{"formula": "rhombohedral CsCdIn6", "sg": "R-3m", "xc": "r2SCAN", "ρ [g/cm³]": 5.86, "formation energy with respect to competing phases [meV atom⁻¹]": 54, "cohesive energy per atom [eV atom⁻¹]": 2.14, "density of states at the Fermi energy [per eV per atom]": 0.36}
{"formula": "hexagonal TiAs", "sg": "P6_3/mmc", "xc": "rev-vdW-DF2", "ρ [g/cm³]": 5.94, "formation energy with respect to competing phases [meV atom⁻¹]": -119, "density of states at the Fermi energy [per eV per atom]": 0.45}
{"formula": "NbP3O10", "sg": "P1", "xc": "r2SCAN", "ρ [g/cm³]": 2.68, "cohesive energy per atom [eV atom⁻¹]": 5.55}
{"formula": "tetragonal AgCu2AsTe4", "sg": "I-42m", "xc": "r2SCAN", "ρ [g/cm³]": 6.08, "formation energy with respect to competing phases [meV atom⁻¹]": 11, "cohesive energy per atom [eV atom⁻¹]": 2.88, "density of states at the Fermi energy [per eV per atom]": 0.16}